Computed values

Formula & Case & Functional & Remark & Energy relative to the start at s = 0.06 Å [meV per 8-atom cell] & Energy relative to the start at s = 0.14 Å [meV per 8-atom cell] & Energy relative to the start at s = 0.22 Å [meV per 8-atom cell] & Energy relative to the start at s = 0.33 Å [meV per 8-atom cell] & Energy relative to the start at s = 0.44 Å [meV per 8-atom cell] \\
\hline
two-dimensional TiOBr₂ monolayer with the NbOI₂-type lattice & fixed-cell uniform switching path, s the path length in the coordinates of every atom & r2SCAN+rVV10 & not checked against measurements & 4.8 & 44.1 & 92.3 & 26.0 & 1.9 \\